First-principles data

Y2MnS4 [Cmc21] by GAM (remark: not the ground state) -> largest local magnetic moment (spin contribution) 4.467 μ_B
RbRuF6, (11-20) film, about 8 Å thick, with Br for the outermost F by HISS -> largest local magnetic moment (spin contribution) 1.934 μ_B
triclinic CuSiF6 [P-1, triclinic] by r²SCAN -> largest local magnetic moment (spin contribution) 0.820 μ_B
rhombohedral MgSnF6 [R-3, rhombohedral], Bi_Sn defect, 1 out of 4 by optB86b-vdW (remark: doubtful: differences from other cells or methods may come from unequal k-meshes, smearings or other settings) -> largest local magnetic moment (spin contribution) 0.230 μ_B
ScVCr2O6 [R3] by LMBJ -> largest local magnetic moment (spin contribution) 2.719 μ_B
monoclinic Cs2NiP2S6 [P2_1/c, monoclinic] by LDA -> largest local magnetic moment (spin contribution) 1.198 μ_B
cubic In2Ge2O7, Ru_Ge defect, 1 out of 8 by r²SCAN (remark: doubtful: differences from other cells or methods may come from unequal k-meshes, smearings or other settings) -> largest local magnetic moment (spin contribution) 1.318 μ_B
MgVO3 [Cmcm], (010) surface, 15.2 Å film by HSE12s -> largest local magnetic moment (spin contribution) 0.800 μ_B
Cd2Mn3O8 [C2/m], (110) surface, 10.0 Å film by HSE06 (remark: not the ground state) -> largest local magnetic moment (spin contribution) 2.777 μ_B
monoclinic Gd2SiO5 by r²SCAN -> largest local magnetic moment (spin contribution) 6.756 μ_B
triclinic Cs4IrS2O2 [P-1, triclinic] by LDA (remark: doubtful: the smearing may have much effect on the result) -> largest local magnetic moment (spin contribution) 0.541 μ_B
trirutile NiSb2O6, (100) facet, film thickness 4.7 Å by HSE06 -> largest local magnetic moment (spin contribution) 1.746 μ_B